1. gas-phase reaction Ga(OMe) → Ga + OMe: PBE0-D3(BJ) (remark: not checked against measurements) bond dissociation enthalpy at 298 K 376.8 kJ/mol, ΔS of reaction at T = 298 K and p = 1 bar 105 J/(mol K)
2. wurtzite-type GaN with boron substituted on 16.7% of the cation sites, stress-free, one quasi-random Ga40B8N48 cell: r2SCAN+rVV10 (remark: the same calculation in HSE06 missed its lab check) calculated bandgap (counting any defect levels) 2.68 eV